DFT results

* Ti4C3N (space group Cmmm): DFT (r2SCAN) D_calc 5.036 g cm⁻³, average distance from each atom to its closest neighbor 2.147 Å, cell parameter a 6.089 Å, cell length b 8.599 Å, lattice parameter c 3.042 Å, avg. NN distance at the Ti site (6 neighbors) 2.151 Å
* Gd2Mn2Si5Ge (space group Amm2): DFT (PBEsol) D_calc 6.502 g cm⁻³, average distance from each atom to its closest neighbor 2.376 Å, cell parameter a 5.757 Å, cell length b 5.755 Å, lattice parameter c 9.827 Å, avg. NN distance at the Mn site (5 neighbors) 2.239 Å
* Ba2RhRuSi2 (space group P-4m2): DFT (PBEsol) D_calc 5.695 g cm⁻³, average distance from each atom to its closest neighbor 2.695 Å, cell parameter a 4.188 Å, lattice parameter c 8.892 Å, avg. NN distance at the Si site (4 neighbors) 2.375 Å
* ordered CeCoSi1.5Ge1.5 (space group C2): DFT (r2SCAN) D_calc 6.902 g cm⁻³, average distance from each atom to its closest neighbor 2.409 Å, cell parameter a 5.913 Å, cell length b 9.631 Å, lattice parameter c 5.917 Å, interaxial angle β in the conventional cell 90.74 degrees
* AcRb2S2Te2Y (space group P2/m): DFT (r2SCAN) D_calc 4.629 g cm⁻³, average distance from each atom to its closest neighbor 3.081 Å, cell parameter a 7.775 Å, cell length b 4.507 Å, lattice parameter c 8.743 Å, interaxial angle β in the conventional cell 109.3 degrees
* CuInPdTi (space group F-43m): DFT (r2SCAN) D_calc 8.795 g cm⁻³, average distance from each atom to its closest neighbor 2.732 Å, cell parameter a 6.310 Å, avg. NN distance at the Pd site (8 neighbors) 2.732 Å
* MoP2Ti (space group P-3m1): DFT (r2SCAN) D_calc 5.781 g cm⁻³, average distance from each atom to its closest neighbor 2.474 Å, cell parameter a 3.248 Å, lattice parameter c 6.471 Å, avg. NN distance at the Mo site (6 neighbors) 2.472 Å
* Ge4SeSn2Te5 (space group P3m1): DFT (r2SCAN) D_calc 5.963 g cm⁻³, average distance from each atom to its closest neighbor 2.857 Å, cell parameter a 4.239 Å, avg. NN distance at the Ge site (6 neighbors) 3.047 Å
* HfMgSc (space group P3m1): DFT (r2SCAN) D_calc 5.904 g cm⁻³, average distance from each atom to its closest neighbor 3.124 Å, cell parameter a 3.191 Å, lattice parameter c 7.905 Å, avg. NN distance at the Hf site (12 neighbors) 3.177 Å
* Br6HgInK (space group P312): DFT (r2SCAN) D_calc 4.389 g cm⁻³, average distance from each atom to its closest neighbor 2.780 Å, cell parameter a 7.123 Å, lattice parameter c 7.181 Å, avg. NN distance at the K site (6 neighbors) 3.297 Å
* ordered Na1.5Rb0.5AgBi (space group Pm): DFT (r2SCAN) D_calc 5.307 g cm⁻³, average distance from each atom to its closest neighbor 3.081 Å, cell parameter a 6.053 Å, cell length b 5.885 Å, lattice parameter c 7.060 Å, interaxial angle β in the conventional cell 101.3 degrees
* GaScZr4 (space group Cmmm): DFT (r2SCAN) D_calc 6.114 g cm⁻³, average distance from each atom to its closest neighbor 3.038 Å, cell parameter a 4.472 Å, cell length b 14.19 Å, lattice parameter c 4.104 Å, avg. NN distance at the Ga site (12 neighbors) 3.132 Å